Simulation summary

- Ca2Cu4SnAs3 in P-4m2: r²SCAN plasma frequency 4.23 eV, rms electron group velocity at E_F 6.70 ×10⁵ m/s, λ × ρ_0 20.2 ×10⁻¹⁶ Ω m², lowest Drude plasma frequency 1.56 eV, maximum plasma energy ħω_p 5.07 eV, product of resistivity and electron mean free path along the most favourable axis 14.5 ×10⁻¹⁶ Ω m²
- Au2ScO4 (gold scandium oxide) in C2/c: r²SCAN electron DOS mass m_de 5.3 m_0, electron effective density of states (Nc) at 300 K 3.1e+20 per cm³, gap to the next-higher conduction band in the same spin channel 0.00 eV, hole effective mass 4.3 m_0, hole DOS mass m_dh 4.0 m_0, effective density of states in the valence band at 300 K 2e+20 per cm³
- MgHf5 intermetallic in P-62m: r²SCAN electric field gradient V_zz at Mg 0.20 ×10²¹ V/m², asymmetry parameter η of the Mg EFG tensor 0.00, modulus of the magnesium nuclear quadrupole coupling e²Qq/h 0.978 MHz, highest Mg NQR frequency 0.294 MHz
- YCu6O8Br in Fm-3m: r²SCAN bare Drude plasma energy 1.29 eV, lowest-energy plasmon 12.59 eV, opaque-surface solar absorptance α_sol 72 %, light transmittance τ_v of a 10 nm layer 57 %, ⟨ε_2^inter⟩ (800–2500 nm) 7.6
- Sr2Mg2Cu in C2/c: r²SCAN Sr-4d N(E_F) per eV per Sr atom 0.96, Cu-3d N(E_F) per eV per Cu atom 0.062
- YMgPt2P2 (yttrium magnesium platinum phosphide) in P6_3/mmc: r²SCAN V/N 18 A^3/atom
- FeCo7 intermetallic in Immm: r²SCAN formation energy from the elements -0.1 eV per atom
- Zn4(P2S6)3 in C2/m: r2SCAN+rVV10 elastic constant C46 -1.7 GPa